First-principles data

crystal & symmetry & case & method & remark & result \\
\hline
MgBeSe2 & Cm & - & SG4 & - & theoretical largest gap near E_F 2.571 eV; theoretical gap between the highest occupied and lowest unoccupied levels 2.571 eV \\
trigonal Cs2SiH6 & P-3m1, no. 164 & (11-20) face, slab thickness = 8.6 Å & r2SCAN meta-GGA & - & ionization potential 3.88 eV \\
tetragonal Sc5SnBi4 intermetallic & I4/m, no. 87 & (001) face, slab thickness = 8.9 Å & r2SCAN+D3(BJ)+SOC & - & WF 4.37 eV \\
TaNb5Mo6 & C2/m & Hf substituting for Nb (site 3 of 3), 1 in 10 & HISS & - & N(E) within ~0.4 eV of E_F 0.692 states/eV per atom \\
MnPtCu2 & P4/mmm & neutral Mn-on-Pt antisite, 32-atom cell & DFT (PBEsol) & - & mean outward relaxation of the nearest neighbours around the defect -0.013 Å; max. displacement of host atoms 0.033 Å \\
monoclinic CuAgAl12 intermetallic & C2/m, no. 12 & - & PET-OMAD-S (machine-learned potential) & - & speed of sound (shear waves, polycrystal) 3.153 km s⁻¹; Debye temperature from elastic constants 418.5 K \\
orthorhombic Ti4Al intermetallic & Imma, no. 74 & (100) face, slab thickness = 8.8 Å & r2SCAN+D3(BJ) & - & theoretical band gap 0.00 eV \\
tetragonal ZrSnSiGeO8 & I-4m2, no. 119 & - & DFT (PBEsol) & - & electron effective mass m* 0.40 m0 \\
tetragonal titanium antimonide Ti3Sb & I4/mcm, no. 140 & (101) face, slab thickness = 9.3 Å & PET-OMat-S (machine-learned potential) & - & specific surface energy 1.35 J/m^2 \\
monoclinic Zn3CdGe2Pb2As8 & C2, no. 5 & - & DFT (PBEsol) & - & theoretical band gap 0.00 eV \\
kotulskite (PdTe) & P63/mmc, no. 194 & (10-10) face, slab thickness = 10.8 Å & WC & doubtful: it includes the strain energy of another functional's geometry & specific surface energy 0.57 J/m^2 \\
rhombohedral KNbO3 & - & H_O center, on 1 of 21 sublattice sites & r2SCAN meta-GGA & - & lattice constant a 5.656 Å; c-axis length 6.937 Å; mean dopant–neighbour distance over the 2 closest atoms 2.178 Å; relative variation of the volume per atom -1.288 % \\
tetragonal RhPd8 intermetallic & I4/mmm, no. 139 & (110) face, slab thickness = 11.6 Å & HSE06 hybrid DFT & doubtful: it includes the strain energy of another functional's geometry & specific surface energy 1.44 J/m^2 \\
monoclinic In2Ga2BAs5 & Cm, no. 8 & - & r2SCAN+SOC & - & directional harmonic mean hole mass ⟨1/m_h*⟩⁻¹ 0.078 m0 \\
monoclinic NiCu5 intermetallic & C2/m, no. 12 & - & DFT (PBEsol) & - & ΔE_f 0.00 eV atom⁻¹ \\
orthorhombic titanium vanadium oxide TiVO4 & Pmma, no. 51 & (100) face, slab thickness = 7.6 Å & HISS & - & magnetic moment 0.17 μB/atom \\
monoclinic Cs2Cu2Cd2SeS3 & Cm, no. 8 & - & r2SCAN meta-GGA & - & Debye temperature from elastic constants 152.6 K \\
Fe3Co2PtNi6 & Pm & - & DFT (PBEsol) & - & ΔE_f -0.05 eV atom⁻¹ \\
rhombohedral calcium iridium oxide Ca4IrO6 & R-3c, no. 167 & La_Ca center (8-fold site), on 1 of 16 sublattice sites & DFT (PBEsol) & - & ΔE_sub -1.69 eV \\
monoclinic Ga4Al2N5P & Cm, no. 8 & Va_N^0 center (site 4 of 5), 36-atom supercell, referenced to the pure elements & DFT (PBEsol) & - & E_form 3.85 eV \\
monoclinic SrMgP2O7 & C2, no. 5 & - & HLE16 & - & electron effective mass m* 0.61 m0 \\
Zr2VCN2 & Imm2 & (010) surface, 6.7 Å film & AM05 & - & N(E) within ~0.2 eV of E_F 0.336 states/eV per atom; spin polarization around the Fermi energy 17.49 %; highest spin magnetic moment among all atomic sites 0.698 Bohr magnetons \\
MgZnSi2O6 & C2/c & - & SevenNet-l3i5 (machine-learned potential) & - & average volume per atom 11.4 Å³/atom \\
trigonal TiMo3S2Te6 & P3m1, no. 156 & As_Te center (site 1 of 6), on 1 of 24 sublattice sites & rVV10 & - & N(E) within ~0.4 eV of E_F 0.354 states/eV per atom \\
triclinic MoVS3Se & P1, no. 1 & Ta_Mo center (next to 4 S and 2 Se), on 1 of 4 sublattice sites & vdW-DF & doubtful: it includes the strain energy of another functional's geometry & ΔE_sub -0.78 eV \\
rhombohedral rubidium ruthenium fluoride RbRuF6 & R-3m, no. 166 & (11-20) face, slab thickness = 3.9 Å & SevenNet-0 (machine-learned potential) & - & specific surface energy 0.10 J/m^2 \\
AmCl3 & P63/m & (10-10) surface, 12.7 Å film & r2SCAN meta-GGA & - & ionization potential 6.85 eV \\
trigonal hafnium tantalum niobium carbide Hf2TaNb3C6 & P-3m1, no. 164 & Ta_Hf^0 center, 36-atom supercell, referenced to the pure elements & rev-vdW-DF2 & doubtful: it includes the strain energy of another functional's geometry & E_form 0.86 eV \\
NiCdF6 & R-3 & Zn substituting for Cd, 1 in 4 & r2SCAN meta-GGA & doubtful: two programs disagree under PBEsol & median optical excitation energy 4.065 eV \\
orthorhombic strontium tin oxide Sr2SnO4 & Cmce, no. 64 & (110) face, slab thickness = 13.0 Å & r2SCAN meta-GGA & - & specific surface energy 1.30 J/m^2 \\
orthorhombic Nb2Au intermetallic & Fmmm, no. 69 & - & DFT (PBEsol) & - & average volume per atom 17.1 Å³/atom \\
LiRuO3 & Pnma & - & HSE06 hybrid DFT & - & theoretical band gap 0.00 eV \\